Calculated properties

gaseous [BH2(SMe)]2 by PBE0-D3(BJ) -> total dipole moment 1.01 D, HOMO energy, E$_{HOMO}$ -7.38 eV, computed HOMO/LUMO gap, ΔE$_{H}$-L 7.14 eV, zero point energy 325.4 kJ mol⁻¹, standard molar entropy at 298 K 378 J/(mol K), wavenumber of the strongest IR-active mode in the harmonic approximation 2529 cm-1
gaseous Si(CH2Ph)(OMe)3, name: (benzyl)trimethoxysilane by ωB97M-V without VV10//ωB97X-D3(BJ) -> permanent electric dipole moment 1.16 D
gaseous [B(tBu)3]2 by PBE0-D3(BJ) -> total dipole moment 0.00 D, HOMO energy, E$_{HOMO}$ -7.47 eV, computed HOMO/LUMO gap, ΔE$_{H}$-L 6.70 eV, zero point energy 1951.8 kJ mol⁻¹, standard molar entropy at 298 K 859 J/(mol K), wavenumber of the strongest IR-active mode in the harmonic approximation 3036 cm-1
gaseous AlOI, name: iodooxoaluminium by ωB97M-V without VV10//ωB97X-D3(BJ) -> permanent electric dipole moment 5.14 D